Simulation summary

r²SCAN predicts that an O atom (bonded to 1 Ga and 2 Zn; 2.99 Å from the defect) at an O vacancy (charge 0; the missing O was bonded to 1 Ga and 3 Zn; nearest metals Ga at 1.6 Å, Zn at 1.8 Å, Zn at 1.8 Å, Zn at 3.1 Å and Ga at 3.4 Å) in melt-quenched amorphous InGaZnO₄ (quench rate 3 K/ps) (remark: such values missed their lab check; a learned potential made the glass) has a C_Q(¹⁷O) of 5.26 MHz and an electric-field-gradient (EFG) asymmetry η of 0.68.